Calculated properties

ωB97X-D3(BJ) gives gaseous AsHMe⁻ (singlet, anion of: hydrido(methyl)arsenic) a zero-point energy of 1.157 eV, a lowest harmonic wavenumber of 204 cm-1 and a highest harmonic wavenumber of 3098 cm-1. ωB97X-D3(BJ) predicts that gaseous YCl2(NHMe)⁻ (doublet, anion of: dichloro(methylamido)yttrium) has a zero-point energy of 1.478 eV. ωB97X-D3(BJ) gives gaseous TiCl(OMe)2⁺ (singlet, cation of: chlorodimethoxotitanium) a zero-point energy of 2.344 eV. ωB97X-D3(BJ) predicts that gaseous Mo(O)MeCl (name: chloro(methyl)oxomolybdenum) has a zero-point energy of 1.064 eV, a lowest harmonic wavenumber of 91 cm-1 and a highest harmonic wavenumber of 3143 cm-1. ωB97X-D3(BJ) gives gaseous Sn(iPr)(NMe2)2⁻ (singlet, anion of: bis(dimethylamido)(isopropyl)tin) a zero-point energy of 6.904 eV. ωB97X-D3(BJ) predicts that gaseous Mo(SiH3)F5⁺ (doublet, rearranged, cation of: pentafluoro(silyl)molybdenum) has a zero-point energy of 1.045 eV. ωB97X-D3(BJ) predicts that gaseous Ge2H4⁻ (doublet, anion of: digermene) has a zero-point energy of 0.732 eV, a lowest harmonic wavenumber of 187 cm-1 and a highest harmonic wavenumber of 1927 cm-1. ωB97X-D3(BJ) predicts that gaseous MoCl4(OEt)⁺ (singlet, cation of: tetrachloro(ethoxo)molybdenum) (remark: the ion is at best metastable) has a zero-point energy of 2.108 eV.